Computed values

crystal  space group  theory  result
Ti6CrCo5 (100) surface  Cmmm  r2SCAN  work function 4.31 eV
KIn2Sb2  P63/mmc  r2SCAN+rVV10  volume 35.3 Å³/atom
GaAsO4  C222_1  HSE06 with independent particles, at long wavelengths  long-wave birefringence by independent particles on HSE06's bands 0.033; long-wave refractive index by independent particles on HSE06's bands 1.62
Au3TiTe4  P-43m  r2SCAN+rVV10  volume 29.0 Å³/atom
LiAlS2  I-42d  r2SCAN  shear modulus 25 GPa; Young's modulus 63 GPa
NdPd2Sn2  P4/nmm  r2SCAN  formation energy -0.81 eV/atom
HoFe2B2  I4/mmm  r2SCAN+rVV10  volume 11.4 Å³/atom
YMgPd (11-21) surface  P-62m  r2SCAN  surface energy 1.08 J/m2